DFT results

rutile TiO2 with 2 Sc for Ti and 1 O vacancy in 8 formula units, lowest arrangement found, (110) film clamped to the lattice of MoO2, space group Cm, the ideal rutile cell's axes a ≤ b, single domain at 0 K and fixed strain | LDA (remark: the same calculation in r2SCAN+rVV10 missed its lab check; for one orientation of the dopants; undoped rutile TiO2 comes out much too soft) | smallest principal static dielectric constant ε$_{s}$,min: 10.7 | intermediate principal value of the static permittivity tensor: 24.6 | largest principal static dielectric constant: 51.4
lone molybdenum adatom on a pseudomorphic Re monolayer film on Ru(0001) | RPBE (remark: the same calculation in r2SCAN+rVV10 missed its lab check on metal adatoms; the added element's arrangement is assumed) | adatom binding energy relative to the free atom (negative = bound): -4.968 eV
free-standing HfO$_{2}$ slab (parent phase: tetragonal P42/nmc, orientation: (100), cation layers: 8), indices for (a, b, c) = (3.6, 3.6, 5.2) Å, 3 HF(ads) per 37 Å² on each side | r2SCAN on r2SCAN+rVV10 geometries (remark: not checked against measurements; it may have no barrier to the lower form; only metastable) | surface energy σ (mean of both faces, relative to the crystal and free HF at 0 K): -0.85 J m-2 | E$_{form}$ from bulk monoclinic P21/c and free molecular HF at 0 K: -95.9 meV per cation
amorphous silicon oxycarbide with 9% C and no H (modelled as Si42C10O64), reaction Si-C + NH3 → Si-NH2 + H-C of one molecule with one Si-C bond, at one 1.96 Å bond picked for a low product, with the attacked Si bonded to 3 O and 1 C, and the leaving C to 4 Si at angles of 105°, 106° and 127° to the bond | PBE0-D3(BJ) on r2SCAN+rVV10 geometries (remark: barely checked against measurements; the glass is a bond-switching model; probably about 0.2 eV too low, to judge by coupled cluster on molecules; the highest of 3 saddles; a higher saddle may lie on the way) | transition state energy E$_{TS}$ (referenced to the free gas and pristine glass): 1.49 eV